Calculations on the gas-phase protolysis Mo((CH3)3CN)2(N(CH3)2)2 + HCOOH → Mo((CH3)3CN)2(N(CH3)2)(HCOO) + HN(CH3)2 with ωB97X-D3(BJ) yield a reaction entropy ΔS_r (298 K, 1 bar) of -11.7 J/(mol K) and a ΣZPE(products) − ΣZPE(reactants) of 4.7 kJ/mol.
Calculations on hydrogen interstitial (H_i) in amorphous Sn-Zn oxide with Sn:Zn = 1:1 (number of atoms: 155, sample index: 6, Fermi level: CBM, reference: ½H2) with r²SCAN (remark: a learned potential made the glass; the activation energy is too high, to judge by measurements on In-Ga-Zn oxides) yield a formation plus migration energy for long-range diffusion, from the lowest-energy site, charge state +1 of -0.15 eV.
With rev-vdW-DF2, we obtain for an ordered monolayer of the alcohol C12H26O (R-OH → RO* + H*, R = dodecyl, H* on a surface anion) on bare m-ZrO2(001) surface (3.73 molecules per square nanometre, with 1 in the computational cell) (remark: this kind of calculation missed its lab check; such changes were mostly too negative; the surface may rebuild to a lower form) a surface-dipole contribution to the work function change on coating (vacuum-level step, no band bending) of -1.18 eV.
With binary-encounter-Bethe (BEB) theory on G0W0 levels//ωB97X-D3(BJ), we obtain for gaseous InF2 (name: indium difluoride) (remark: not checked against measurements) an energy of the electron-impact ionisation cross-section maximum of 108 eV.